First-principles data

crystal; space group; method; Vzz at the Na nucleus [×10²¹ V/m²]; sodium electric field gradient (EFG) asymmetry parameter; modulus of the sodium nuclear quadrupole coupling e²Qq/h [MHz]; highest Na NQR frequency [MHz]; Vzz at the As nucleus [×10²¹ V/m²]; arsenic electric field gradient (EFG) asymmetry parameter
Na2AuAs; Cmcm; r2SCAN; -0.68; 0.37; 1.70; 0.870; -9.23; 0.07